At the PBEsol on r2SCAN+rVV10 geometries level, a short-circuited WN(0001)/HfO2(111)/WN(0001) capacitor with a polar Pca2_1 film and W-terminated electrodes (6-cation-layer monodomain film, abrupt interfaces, NiAs-type WN electrodes strained to match, cubic fluorite as the polarization reference) (remark: not checked against measurements; the electrode is strained by up to 5.0%) shows an out-of-plane electric field in the film (negative if it opposes the polarization) of 4.5 MV/cm.

According to HSE06 on r2SCAN geometries, an In atom (bonded to 6 O at 2.13 to 2.25 Å) in amorphous mixed oxide of indium, gallium and zinc in the atomic proportions 3:2:1 (defect-free quenched configuration #1) (remark: such values missed their lab check, which had only other elements; a learned potential made the glass) has a quadrupole coupling C_Q of ¹¹⁵In of 98 MHz.

At the r2SCAN on r2SCAN+rVV10 geometries level, an F atom (in C2F3O2; bonded to C; one of 3 alike) of reacted CF3COOH (split into C2F3O2 (on Si) and H (on O)) on surface of dried amorphous SiO2, with exposed Si atoms under strain and 1.4 free OH per square nanometre (at a coverage of 0.69/nm²) (remark: one small patch, and a learned potential made the glass; the surface is metastable, as it has a lower form; other products may be lower) shows a Bader charge of F (ground state) of -0.66 e, a Bader charge of F (with the core hole, counting its charge) of 0.08 e and an adsorbate's gain of Bader electrons with the core hole (which overstates the charge transfer) of 0.06.

At the optB86b-vdW on r2SCAN geometries level, dissolved Ru in NiAl in Pm-3m (rich limits set by the pure elements or spontaneous vacancies, ignoring other compounds) (remark: the same calculation in r2SCAN missed its lab check) shows an equilibrium activation energy of diffusion by Ni vacancies, from its most stable site (Ni-rich) of 4.32 eV and an equilibrium activation energy of diffusion by Ni vacancies, from its most stable site (Al-rich) of 3.26 eV.